Computed values

ZB GaAs, silicon–silicon complex (Si_As–Si_Ga) / HSE (remark: shallow levels aren't counted) / only stable charge: 0 e
spinel Sn3N4 (Fd-3m), C on N's site / r²SCAN with HSE06 band edges / emission width at 300 K (hole capture at charge -1): 0.34 eV